First-principles data

When Ga at the Si position in CaO₇Si₂Zr [C2] (1 out of 6) is calculated with r2SCAN, the substitution energy E_sub is 5.79 eV.
We ran HSE06 on P at the O position (site 3 of 5) in B-type scandia (1 out of 27) and found that its substitution energy E_sub is 8.08 eV.
We ran MACE-MPA-0 (machine-learned potential) on Co substituting for Rh in Ir3Rh2 [I4/mmm] (1 in 10) and found that its substitution energy E_sub is 0.23 eV.
When Au substituting for Cu (next to 6 Pd and 2 Pt) in PtPd5Cu6 [C2/m] (1 in 18) is calculated with r2SCAN, the substitution energy E_sub is 0.40 eV.
When Cd substituting for In in InGa3P4 [Amm2] (1 in 4) is calculated with r2SCAN+rVV10, the substitution energy E_sub is 1.21 eV.
When Ge at the Ga position in CrF₄Ga [C2/c] (1 out of 6) is calculated with PBEsol, the substitution energy E_sub is 0.71 eV.
When Mn at the Cu position in AuCuZn₂ [Pmmn] (1 out of 8) is calculated with r2SCAN+rVV10 (remark: doubtful: it includes the strain energy of another functional's geometry), the substitution energy E_sub is -0.09 eV.
We ran LDA on S substituting for Te (site 2 of 2) in InGa2TeSe2 [P3m1] (1 in 8) (remark: doubtful: it includes the strain energy of another functional's geometry) and found that its substitution energy E_sub is -0.79 eV.
When Sr at the Ca position (site 3 of 3) in calcium metagermanate wollastonite [P1̄] (1 out of 6) is calculated with r2SCAN+rVV10 (remark: doubtful: it includes the strain energy of another functional's geometry), the substitution energy E_sub is 0.14 eV.
When Pb substituting for Sn in Pd2AuSnSb [P3m1] (1 in 6) is calculated with PET-OMat-S (machine-learned potential), the substitution energy E_sub is 0.69 eV.
When P substituting for N (4-fold site) in LaZrTaN3 [P21/m] (1 in 12) is calculated with optPBE-vdW, the substitution energy E_sub is 2.49 eV.
We ran HSE06 on Bi at the S position (next to 3 Pt) in PtS₂Se₄Sn₂ [P3m1] (1 out of 8) (remark: doubtful: it includes the strain energy of another functional's geometry) and found that its substitution energy E_sub is 0.63 eV.
When Ga at the Zn position in anti-bixbyite zinc nitride (1 out of 24) is calculated with N12 (remark: doubtful), the substitution energy E_sub is -0.02 eV.
When Se at the Si position in α-cristobalite silicon dioxide [P4₁2₁2] (1 out of 8) is calculated with PBEsol, the substitution energy E_sub is 7.76 eV.
When Ge at the Bi position (8-fold site) in Bi₂O₆Ru [C2/m] (1 out of 8) is calculated with r2SCAN+rVV10, the substitution energy E_sub is -0.24 eV.
When Hf at the Zr position in CuMgRhZr [F4̄3m] (1 out of 8) is calculated with PBEsol, the substitution energy E_sub is -0.08 eV.
We ran r2SCAN+SOC on Hf at the Ta position (site 3 of 4) in N₅NbTa₄ [Cm] (1 out of 12) and found that its substitution energy E_sub is -0.14 eV.
We ran r2SCAN+rVV10 on Sn substituting for Si (site 2 of 2) in Mg3Y2Si3N8 [Pm] (1 in 6) (remark: doubtful: it includes the strain energy of another functional's geometry) and found that its substitution energy E_sub is 3.68 eV.
When La at the Y position (20-fold site) in Al₂CuY [C2/m] (1 out of 9) is calculated with HSE06 (remark: doubtful: it includes the strain energy of another functional's geometry), the substitution energy E_sub is -0.11 eV.
We ran HSE06 on Ge substituting for Si (next to 5 Hf, 3 Pd and 1 Si) in Hf2PdSi2 [C2/m] (1 in 12) (remark: doubtful: it includes the strain energy of another functional's geometry) and found that its substitution energy E_sub is 0.50 eV.
When Ni at the Si position in Zr₂Si (dizirconium silicide) [I4/mcm] (1 out of 8) is calculated with r2SCAN, the substitution energy E_sub is 2.08 eV.
When As substituting for Bi in Ti4SnBiN2 [P-6m2] (1 in 4) is calculated with PBEsol (remark: doubtful), the substitution energy E_sub is -1.26 eV.
We ran HSE06 on I at the Te position (next to 3 Ge and 3 Sc) in a sheet of GeScTe₃ (1 out of 12) and found that its substitution energy E_sub is -0.71 eV.
We ran PBEsol on Zr substituting for Sn in LiNbO3-type ZnSnO3 [R3c] (1 in 8) and found that its substitution energy E_sub is -5.00 eV.